Simulation summary

thermal ALD of NbSi2 on Si-terminated NbSi2(10-12) from NbI5, then SiH3N(CH3)2, doses: 10 Pa for 2 s then 100 Pa for 10 s, with 5 s purges / a mean-field microkinetic model on optB88-vdW//rev-vdW-DF2 (worse than guessing on published processes) (remark: this model missed its lab check; saturation is unsure, as dense layers rebuild the surface; etching, with solid C favoured; that may be false, as this functional puts deposition too far uphill; the amount may depend on the film's assumed reach) / net Nb GPC at 200 °C: -0.69 atoms/nm² / net Si GPC at 200 °C: -1.4 atoms/nm² / net Nb GPC at 300 °C: -5.0 atoms/nm² / net Si GPC at 300 °C: -10 atoms/nm² / net Nb GPC at 400 °C: -5.0 atoms/nm² / net Si GPC at 400 °C: -10 atoms/nm²